Simulation summary

- orthorhombic Cu2HgSnS2Te2 (No. 42): HSE06 (remark: doubtful) calculated minimum direct band gap 0.370 eV
- rhombohedral ordered Cd0.5Zn0.5Ga2O4 (No. 160): r²SCAN formation energy from the elements -1.9 eV per atom
- rhombohedral Pb7S5SeTe (No. 160): HSE06 calculated E_g 0.8 eV
- tetragonal LiCuInAlTe4 (No. 82): BEEF-vdW formation energy from the elements -0.5 eV per atom
- orthorhombic Sc2NiAs (No. 38): PBEsol density of states N(E) averaged over approximately E_F ± 0.2 eV 0.665 states/eV per atom, average Fermi velocity 2.622 10⁵ m/s, Voigt–Reuss–Hill shear modulus 64.34 GPa, VRH Young's modulus 161.9 GPa, ν_VRH 0.258, longitudinal sound speed in the polycrystalline material 6.046 km s⁻¹
- monoclinic ordered CdSiP0.5Sb0.5As (No. 5): MACE-MPA-0 (machine-learned potential) volume 25 Å³ per atom
- tetragonal SrZn2As2 (No. 139): r²SCAN formation energy from the elements -0.7 eV per atom
- TaNbNi2 (P4/mmm): PET-OMAD-S (machine-learned potential) volume 14 Å³ per atom
- Ti2Fe (Cmcm): HSE12s density of states N(E) averaged over approximately E_F ± 0.2 eV 0.507 states/eV per atom
- tetragonal WRh2Al3 (No. 123): HSE06 lowest zone-centre optic mode frequency (negative when imaginary) 106.5 cm-1
- orthorhombic ordered Sn0.5Ge0.2Si0.3 (No. 44): rSCAN (remark: doubtful: it includes the strain energy of another functional's geometry) formation energy from the elements 0.1 eV per atom
- TlCdRhBr6 (P312): PET-MAD-S 1.6 (machine-learned potential) second-order elastic constant C44 6.86 GPa, ν_VRH 0.338, longitudinal sound speed in the polycrystalline material 2.303 km s⁻¹, shear sound speed (polycrystalline) 1.139 km s⁻¹, Debye temperature from elastic constants 118.5 K
- rhombohedral BaMgF2 (No. 166): SOGGA lowest zone-centre optic mode frequency (negative when imaginary) 94.65 cm-1
- rhombohedral Sb2Se2Te (No. 166), applied [11-20]–[0001] shear of +3%: mTASK calculated E_g 1.0 eV
- rhombohedral NaAl2BiO6 (No. 146): MACE-MPA-0 (machine-learned potential) volume 11 Å³ per atom
- monoclinic Ag2ZnSnS3Se (No. 8): r2SCAN0 calculated minimum direct band gap 2.139 eV